Calculated properties

PET-OMAD-S (machine-learned potential) gives Ag4Cu3Al (space group I4/mmm) a frequency of the lowest Γ-point optical mode (negative values denote imaginary frequencies) of 89.30 cm⁻¹.
DFT-LDA predicts that β-brass (CuZn) (+1.5% (111) biaxial strain, out-of-plane dimension fixed) has a frequency of the lowest Γ-point optical mode (negative values denote imaginary frequencies) of 215.2 cm⁻¹.
PET-OMat-S (machine-learned potential) gives cubic La3PbB (space group Pm-3m) a frequency of the lowest Γ-point optical mode (negative values denote imaginary frequencies) of 26.62 cm⁻¹.
PET-OMat-S (machine-learned potential) predicts that Mg4SnTe5 (space group Imm2) has a frequency of the lowest Γ-point optical mode (negative values denote imaginary frequencies) of 24.19 cm⁻¹.